Task: estimate the r2SCAN result for an O atom (bonded to 2 Ga and 1 Zn at 1.83 to 1.99 Å) in amorphous InGaZnO4 of low density (5.53 g/cm³) (defect-free, quenched sample 6) (remark: such values missed their lab check; a learned potential made the glass).
Answer: quadrupole coupling C_Q of ¹⁷O 4.67 MHz and field-gradient asymmetry η 0.88

Task: estimate the PBEsol (partly with r2SCAN force constants) + T-matrix and Boltzmann transport result for the C_P defect in zinc-blende BP [F-43m] (charge -1, no free-carrier scattering, 1e20 defects/cm³) (remark: the same calculation in r2SCAN missed its lab check on dopants that give free carriers; from a small supercell, whose images affect the defect strongly).
Answer: mean phonon-defect scattering rate from the force-constant change alone (1.5 THz) 0.0010 ns⁻¹, mean phonon-defect scattering rate from the force-constant change alone (2 THz) 0.0044 ns⁻¹, mean phonon-defect scattering rate from the force-constant change alone (3 THz) 0.040 ns⁻¹, mean phonon-defect scattering rate from the force-constant change alone (4 THz) 0.20 ns⁻¹, mean phonon-defect scattering rate from the force-constant change alone (6 THz) 2.1 ns⁻¹ and mean phonon-defect scattering rate from the force-constant change alone (8 THz) 9.5 ns⁻¹

Q: What does r2SCAN give for an O atom (bonded to 2 In and 2 Ga; 2.59 Å from the defect) at an O vacancy holding one H (charge +1; as H on metal; the missing O was bonded to 3 In and 1 Ga; nearest metals In at 2.1 Å, Ga at 2.1 Å, In at 2.4 Å, In at 2.6 Å and In at 3.3 Å) in amorphous indium gallium oxide with an atomic In:Ga ratio of 2:1 (remark: not checked against measurements; a learned potential made the glass; without the cell's charged background, about 0.2 eV higher per unit of positive charge; with the core hole its sign may differ)?
A: The initial-state O 1s binding-energy shift (relative to its element's mean in the defect-free film) is 0.50 eV and the initial-state O 1s binding-energy shift (relative to the same atom without the defect) is 0.44 eV.

Task: estimate the a collision-limit estimate on r2SCAN-D4//PBE0-D3(BJ) result for the gas-phase reaction SiH2F2 → SiH2F + F (remark: not checked against measurements).
Answer: log10 of an upper bound on the high-pressure rate constant in s⁻¹ (200 °C) -53.6, log10 of an upper bound on the high-pressure rate constant in s⁻¹ (300 °C) -41.2 and log10 of an upper bound on the high-pressure rate constant in s⁻¹ (400 °C) -32.4

Task: estimate the DD-PBE0 on HSE06 geometries result for the (N_O–Cu_i) defect complex in α-quartz SiO2 [P3221] (charge +1, spin 1/2, about C1 symmetry, nucleus: O with 2 Si at 1.63 to 1.64 Å, 2.64 Å from the atom with the most spin).
Answer: isotropic ¹⁷O hyperfine coupling a -11.2 MHz, axial ¹⁷O hyperfine coupling b (A∥ = a + 2b) -2.28 MHz, quadrupole coupling eQVzz/h of ¹⁷O -5.12 MHz and net spin on the atom (in its Voronoi cell) 0.010 electrons

Q: What does PBEsol ΔSCF on HSE06 geometries give for a Ga atom (bonded to 3 As at 2.57 to 2.81 Å; 2.7 Å from the defect's centre; 2.4 Å into the In0.5Ga0.5As from the interface) at O on As's site with added H (charge 0; 4.4 Å into the In0.5Ga0.5As from the interface) in a stack of As-terminated In0.5Ga0.5As(001)/Al2O3 heterostructure (remark: atoms' shifts narrowly missed their lab check; one small model of the interface; the alloy is an ordered stand-in)?
A: The core-level Ga 2p binding-energy shift (relative to the same atom without the defect) is -0.68 eV, the initial-state part of the Ga 2p shift (relative to the same atom without the defect) is -0.84 eV and the final-state (screening) part of the Ga 2p shift (relative to the same atom without the defect) is 0.16 eV.

Q: What does LDA on r2SCAN geometries give for slip on (001) with slip vector [010] in TiAl3 [I4/mmm] (between atomic planes 2.14 Å apart) (remark: not checked against measurements)?
A: The unstable stacking fault energy (relaxed only along the normal) is 2033 mJ/m².

Task: estimate the r2SCAN molecular dynamics result for one impact of a neutral 5 eV F atom on clean (-111) surface of monoclinic HfO2 (incident along the normal, aimed at a point 0.1 Å from the highest Hf atom, on a line that passes 1.69 Å from O at the top and 0.10 Å from Hf 0.9 Å below the top, slab at 0 K, depths below the host's highest atom, negative above it) (remark: one trajectory, not a mean).
Answer: distance from the projectile to its nearest atom (at 49.2 fs) 2.35 Å, distance from the projectile to its nearest atom (at 60.7 fs) 2.73 Å and distance from the projectile to its nearest atom (at 74.4 fs) 3.22 Å